Calculated properties

Q: What does rev-vdW-DF2 give for PdSeS (space group Pca21)?
A: The lattice constant b is 5.778 Å and the lattice constant c is 5.685 Å.